Simulation summary

* baddeleyite-type hafnium oxide, Os atom occupying a Hf lattice site (Os_Hf), charge -3, spin 1/2, about C1 symmetry, nucleus: Hf with 7 O at 2.06 to 2.32 Å and 1 Os at 2.62 Å, 2.62 Å from the atom with the most spin: DD-PBE0 on HSE06 geometries (remark: this charge is never the stable one) site spin magnetisation (Voronoi-cell integration) -0.029 electrons
* 4H-SiC [P63mc], C on Si's site next to Cl on C's site, 4H polytype, charge +2, spin 1/2, on the hexagonal site of Si and the quasi-cubic site of C, about Cs symmetry, nucleus: Si with 4 C at 1.87 to 1.91 Å, 2.61 Å from the atom with the most spin, mean of 2 alike: DD-PBE0 on HSE06 geometries site spin magnetisation (Voronoi-cell integration) 0.038 electrons